We ran r²SCAN on Mn2Au3 [I4/mmm] and found that its formation energy is -0.33 eV/atom. We ran r2SCAN+U on Fe11Ti4O24 [Cc] and found that its formation energy is -2.12 eV/atom. When Pd4Si3 [Pnma] (without spin polarization) is calculated with r²SCAN, the formation energy is -0.52 eV/atom. When Mn3Co2Ge5 [P212121] is calculated with r²SCAN, the formation energy is -0.02 eV/atom.